Bi₂Se₃, atomically thin sheet, both in-plane lattice constants changed by +2% by DFT (PBE) => nearest-neighbor distance averaged over all atoms 2.940 Å, thickness between the outermost atoms 6.890 Å, min. Se–1NN distance 2.894 Å, longest Se bond length in the first coordination shell 3.123 Å
MoW (Cmmm), (010) in-plane biaxial strain of +1.5%, no out-of-plane cell relaxation by DFT (PBE) => nearest-neighbor distance averaged over all atoms 2.760 Å, min. W–1NN distance 2.760 Å, longest W bond length in the first coordination shell 2.787 Å
O₆SnSr₂Ti (Fm3̄m), ε = +3% along [110], all other strain components zero by DFT (PBEsol) => nearest-neighbor distance averaged over all atoms 2.138 Å, min. O–1NN distance 1.942 Å, longest O bond length in the first coordination shell 2.064 Å
GaSbSe₂Te (Cm), (100) in-plane biaxial strain of -1.5%, no out-of-plane cell relaxation by PBE+D3(BJ) => nearest-neighbor distance averaged over all atoms 2.731 Å, min. Se–1NN distance 2.572 Å, longest Se bond length in the first coordination shell 2.913 Å
D022 NbAl3 (I4/mmm), +3.6% uniaxial strain along [001], other dimensions held by DFT (PBEsol) => nearest-neighbor distance averaged over all atoms 2.703 Å, min. Nb–1NN distance 2.703 Å, longest Nb bond length in the first coordination shell 2.929 Å
Hf₂Pt₂S₅Se₃, atomically thin sheet, both in-plane lattice constants changed by +0.75% by DFT (PBEsol) => nearest-neighbor distance averaged over all atoms 2.477 Å, thickness between the outermost atoms 3.128 Å, min. Se–1NN distance 2.472 Å, longest Se bond length in the first coordination shell 2.670 Å
GaInN₄Sc₂ (I4/mmm), (001) in-plane biaxial strain of +3%, no out-of-plane cell relaxation by DFT (PBE) => nearest-neighbor distance averaged over all atoms 2.215 Å, min. N–1NN distance 2.124 Å, longest N bond length in the first coordination shell 2.387 Å
S₂SeZn₃ (Cc), ε = -2.4% along [100], all other strain components zero by DFT-LDA => nearest-neighbor distance averaged over all atoms 2.286 Å, min. Zn–1NN distance 2.262 Å, longest Zn bond length in the first coordination shell 2.382 Å